First-principles data

CaSrSSe (R3m, rhombohedral), neutral vacant Ca site (Va_Ca), calculated in a cell of 28 atoms
functional: r²SCAN+D4
remark: doubtful: the moment doesn't fit the electron count, so bands are partly filled on this k-mesh
net spin magnetization integrated over the cell: 1.804 μ_B
largest local spin magnetic moment μ_spin: 0.318 μ_B

CsRbLa2O4 (P-6m2), neutral Rb-on-Cs antisite, 32-atom cell, from the pure elements
functional: r2SCAN meta-GGA
formation enthalpy: -0.05 eV

La-Pt-Cu compound La3Pt2Cu4 (C2/m, monoclinic), (110) surface plane, 7.9-Å-thick slab
functional: WC
electron work function: 3.24 eV

RuRh2Pt (I-4m2), (100) surface, 5.7 Å film
functional: r2SCAN meta-GGA
mean density of states in a window of roughly ±0.2 eV centred on EF: 1.416 states/eV per atom